## OH-terminated α-cristobalite SiO2(101) with 4.9 OH nm⁻² as single silanols, reaction Ta-O-H* + SiCl4 → Ta-O-SiCl3* + HCl (next cycle's ligand exchange; following O-H* + TaCl5 → O-TaCl4* + HCl and then O-TaCl4* + H2O → O-TaCl3(OH)* + HCl and then O-TaCl3(OH)* + H2O → O-TaCl2(OH)2* + HCl and then O-TaCl2(OH)2* + H2O → O-TaCl(OH)3* + HCl and then O-TaCl(OH)3* + H2O → O-Ta(OH)4* + HCl; the grafted Ta is bonded to one O and one OH of the surface), 1.63 nm² supercell
transition-state theory on r2SCAN+rVV10 results
remark: this method missed its lab check on barriers
log10(k/s⁻¹) from the adsorbed state at 300 °C: 8.4
log10(k/s⁻¹) from the adsorbed state at 400 °C: 9.2